{"formula": "Ti5W", "sg": "C2/m", "xc": "HSE12s", "V/N [Å^3/atom]": 17}
{"formula": "CoNi2Ga", "sg": "P4/mmm", "case": "-3% uniaxial strain along [001]", "xc": "WC", "average DOS within approximately ±0.2 eV of the Fermi level [states/eV per atom]": 1.234, "average vF [10⁵ m/s]": 1.828, "near-EF spin polarization [%]": -75.17, "highest spin moment of any atom [μB]": 1.371}
{"formula": "RbGeSbBr6", "sg": "P312", "case": "uniaxial [0001] strain of -1%", "xc": "MS-B86bl", "V/N [Å^3/atom]": 42}
{"formula": "SnGeSTe", "sg": "R3m", "case": "+0.8% biaxial strain in the (0001) plane", "xc": "hybrid DFT (HSE06)", "remark": "doubtful: the k-points may have missed a band edge, or a crossing of bands", "calculated Eg (direct) [eV]": 0.384}
{"formula": "Sr2MgSe3", "sg": "P-3m1", "case": "on the lattice of Sr2MgS3", "xc": "DD-r²SCANH", "calculated energy gap [eV]": 3.3}
{"formula": "Mg2GaBiO6", "sg": "R3", "xc": "hybrid DFT (HSE06)", "electron effective mass m* [m_e]": 0.36}
{"formula": "InSrP", "sg": "P3m1", "xc": "DFT (r2SCAN)", "ρ_calc [g/cc]": 4.519, "average distance from each atom to its closest neighbor [Å]": 2.820, "cell length a [Å]": 4.190, "c lattice constant [Å]": 5.640, "mean bond length between the P site and its 6 nearest neighbours [Å]": 2.867}
{"formula": "Ti3WN4", "sg": "Pmm2", "xc": "MACE-MPA-0 (machine-learned potential)", "formation energy [eV per atom]": -1.2}
{"formula": "Ta4ZrHf", "sg": "F-43m", "xc": "DFT (r2SCAN)", "V/N [Å^3/atom]": 20}
{"formula": "H5NCl2", "sg": "Imm2", "case": "at a pressure of 8 GPa", "xc": "HSE06+D3", "remark": "without LO-TO splitting", "ω_max(Γ) [1/cm]": 3326}
{"formula": "In5Ga3P8", "sg": "R3m", "xc": "DFT (r2SCAN)", "calculated energy gap [eV]": 1.0}
{"formula": "Mg2ZnCd3Se4Te2", "sg": "P1", "xc": "optB88-vdW", "remark": "doubtful: it includes the strain energy of another functional's geometry", "mixing energy relative to MgZn2Se2Te and MgCd2Se2Te in the Cm structure [meV atom⁻¹]": 0.996}